* gaseous PH2(OiPr), name: isopropoxyphosphine: G0W0@ωB97X-D3(BJ)//ωB97X-D3(BJ) (remark: not checked against measurements) negative of the energy of occupied level 12 relative to vacuum, counted from the highest, degenerate levels grouped 20.8 eV, negative of the energy of occupied level 13 relative to vacuum, counted from the highest, degenerate levels grouped 22.8 eV, negative of the energy of occupied level 14 relative to vacuum, counted from the highest, degenerate levels grouped 25.1 eV, negative of the energy of occupied level 15 relative to vacuum, counted from the highest, degenerate levels grouped 31.6 eV